Simulation summary

compound	system	functional	remark	result
reaction AlH3(N(CH3)3)* → AlH2(N(CH3)3)* + H* on Rh(111) precovered with 1.3 hfac per nm²	1.57 nm² cell, hfac: hexafluoroacetylacetonate	RPBE//rev-vdW-DF2	-	E_a,app (from the gas-phase reactant) -3.20 eV
the reaction CH3CH2I* → CH3CHI* + H* on Ru(0001) precovered with 2.0 CH2CHCHCH2 per nm²	1.02 nm² cell	optB88-vdW//rev-vdW-DF2	the same calculation in rev-vdW-DF2 missed its lab check on clean surfaces' barriers; any barrier to entering the layer is left out; only an estimate, as no saddle converged; further bonds break past the saddle; the top lies below the separated reactants or products	E_a,app (from the gas-phase reactant) -0.64 eV
the reaction CH3CH2I* → C2H5* + I* on Mo(110) precovered with 4.5 N(CH3)2 per nm²	1.12 nm² cell	rev-vdW-DF2	this method missed its lab check on clean surfaces' barriers; the layer rearranges into a higher form than its reference, and a lower one may exist; the barrier may be too low, as DFT didn't follow the whole path; any barrier to entering the layer is left out	E_a,app (from the gas-phase reactant) -0.53 eV
reaction AlH(CH3)2* → AlH(CH3)* + CH3* on Al/Ni-terminated NiAl(110) precovered with 2.4 dmap per nm²	1.64 nm² cell, dmap: 1-dimethylamino-2-propoxide	optB88-vdW//rev-vdW-DF2	the same calculation in rev-vdW-DF2 missed its lab check on clean surfaces' barriers; the layer has a lower arrangement that the search missed; any barrier to entering the layer is left out	E_a,app (from the gas-phase reactant) -0.95 eV
reaction Ni(iPr-dad)2* → Ni(CH3CH(CH3)NCHCHNC(CH3)CH3)(iPr-dad)* + H* on Ni/Si-terminated NiSi(111) precovered with 1.3 N(CH3)2 per nm²	1.54 nm² cell, iPr-dad: 1,4-diisopropyl-1,4-diazabutadiene	rev-vdW-DF2	this method missed its lab check on clean surfaces' barriers; any barrier to entering the layer is left out	E_a,app (from the gas-phase reactant) -0.79 eV
the reaction MoOCl4* → MoCl4* + O* on Si-terminated Mo3Si(110) precovered with 7.4 Cl per nm²	1.35 nm² cell	r²SCAN+rVV10//rev-vdW-DF2	the same calculation in rev-vdW-DF2 missed its lab check on clean surfaces' barriers; the layer rearranges into a higher form than its reference, and a lower one may exist; any barrier to entering the layer is left out	E_a,app (from the gas-phase reactant) -0.10 eV
the reaction HCOOH* → HCO* + OH* on Ir(111) precovered with 3.1 acac per nm²	1.61 nm² cell, acac: acetylacetonate	r²SCAN+rVV10//rev-vdW-DF2	the same calculation in rev-vdW-DF2 missed its lab check on clean surfaces' barriers; the layer has a lower arrangement that the search missed; counts from the reactant's rearranged layer; the top may be too high, as its layer is in a higher form than the reactant's; the search may have missed a lower arrangement of the layer; any barrier to entering the layer is left out	E_a,app (from the gas-phase reactant) -0.19 eV
reaction MoH2Cp2* → MoH2(Cp)* + (Cp)* on Si-terminated tetragonal MoSi2(112) precovered with 19.4 Mo per nm²	slab area 1.65 × 10⁻¹⁴ cm² per cell	r²SCAN+rVV10//rev-vdW-DF2	the same calculation in rev-vdW-DF2 missed its lab check on clean surfaces' barriers; the surface itself rearranges; DFT didn't follow the whole path	E_a,app (from the gas-phase reactant) -4.37 eV
elementary step SiH2Cl2* → SiH2Cl* + Cl* on the F-precovered (10.1 per nm²) Si-terminated RhSi(011) surface of MnP type, axes b < a < c	slab area 1.58 × 10⁻¹⁴ cm² per cell	rev-vdW-DF2	this method missed its lab check on clean surfaces' barriers; the layer has a lower arrangement that the search missed; the surface itself rearranges; counts from the reactant's rearranged layer; the top may be too high, as its layer is in a higher form than the reactant's; may include a further rebuilding of the surface; any barrier to entering the layer is left out; only an estimate, as no saddle converged	E_a,app (from the gas-phase reactant) 0.02 eV
the reaction Al(CH3)2Cl* → Al(CH3)2* + Cl* on Al-terminated θ-CuAl2(001) precovered with 3.8 (Cp) per nm²	1.83 nm² cell	r²SCAN+rVV10//rev-vdW-DF2	the same calculation in rev-vdW-DF2 missed its lab check on clean surfaces' barriers; the barrier may be far too high, as the path may not begin at the reactant's lowest pose; the surface itself rearranges; the layer rearranges into a higher form than its reference, and a lower one may exist; the search may have missed a lower arrangement of the layer; any barrier to entering the layer is left out; only an estimate, as no saddle converged	E_a,app (from the gas-phase reactant) 0.40 eV
surface decomposition of C2H6* to C2H5* + H* on the Si termination of Mo5Si3(110)	-	RPBE//rev-vdW-DF2	the barrier may be too low, as DFT didn't follow the whole path	E_a,app (from the gas-phase reactant) 1.48 eV
Si3H8* → SiH3SiH2* + SiH3* on Si-terminated NiSi2(111) with 1.7 PF3 nm⁻² preadsorbed	slab area 1.15 × 10⁻¹⁴ cm² per cell	RPBE//rev-vdW-DF2	any barrier to entering the layer is left out; only an estimate, as no saddle converged	E_a,app (from the gas-phase reactant) 1.35 eV
elementary step SiH3Cl* → SiH3* + Cl* on the Si termination of TaSi2(10-12) at 6.5 nm⁻² I precoverage	slab area 1.53 × 10⁻¹⁴ cm² per cell	RPBE//rev-vdW-DF2	the barrier may be far too high, as the path may not begin at the reactant's lowest pose; the surface itself rearranges; the search may have missed a lower arrangement of the layer	E_a,app (from the gas-phase reactant) 2.90 eV
reaction Ru(tmm)(CO)3* → Ru(CH2C(CH)CH2)(CO)3* + H* on Al-terminated RuAl(100) precovered with 6.2 CH3 per nm²	1.61 nm² cell, tmm: trimethylenemethane	RPBE//rev-vdW-DF2	the barrier may be too high, as the path starts above the reactants' lowest state; the barrier may be too low, as DFT didn't follow the whole path	E_a,app (from the gas-phase reactant) 3.12 eV; E_TS(covered) − E_TS(clean), both relative to the gas phase 1.92 eV
reaction TiCpCl3* → TiCl3* + (Cp)* on Al-terminated γ-TiAl(110) precovered with 19.0 Ti per nm²	slab area 1.37 × 10⁻¹⁴ cm² per cell	optB88-vdW//rev-vdW-DF2	the same calculation in rev-vdW-DF2 missed its lab check on clean surfaces' barriers; the barrier may be far too high, as the path may not begin at the reactant's lowest pose; the surface itself rearranges; the layer rearranges into a lower form than its reference; the path may rise further; only an estimate, as no saddle converged	E_a,app (from the gas-phase reactant) -5.29 eV
elementary step SiH4* → SiH3* + H* on the Co/Si-terminated CoSi(100) surface precovered by 3.2 Me-amd nm⁻²	1.56 nm² cell, Me-amd: N,N'-dimethylacetamidinate	r²SCAN+rVV10//rev-vdW-DF2	the same calculation in rev-vdW-DF2 missed its lab check on clean surfaces' barriers; the layer has a lower arrangement that the search missed; the slab's lower magnetic state isn't used	E_a,app (from the gas-phase reactant) -0.75 eV
elementary step SiH3CH3* → SiH2CH3* + H* on the Si termination of NbSi2(10-12) at 16.3 nm⁻² F precoverage	slab area 1.53 × 10⁻¹⁴ cm² per cell	RPBE//rev-vdW-DF2	the layer has a lower arrangement that the search missed; the surface itself rearranges; the layer rearranges into a higher form than its reference, and a lower one may exist; may include a further rebuilding of the surface	E_a,app (from the gas-phase reactant) 2.37 eV
reaction Ru(CO)4* → Ru(CO)3* + CO* on Ru/Si-terminated CsCl-type RuSi(110) precovered with 5.1 Cl per nm²	slab area 0.97 × 10⁻¹⁴ cm² per cell	r²SCAN+rVV10//rev-vdW-DF2	the same calculation in rev-vdW-DF2 missed its lab check on clean surfaces' barriers; the barrier may be too high, as the path starts above the reactants' lowest state; the saddle has no imaginary mode on a rigid slab; the layer rearranges into a higher form than its reference, and a lower one may exist	E_a,app (from the gas-phase reactant) -2.59 eV